Simulation summary

## Tl(0001) on Sc2Si2O7(110) (thortveitite structure)
r²SCAN+rVV10 results
interfacial separation: 2.70 angstrom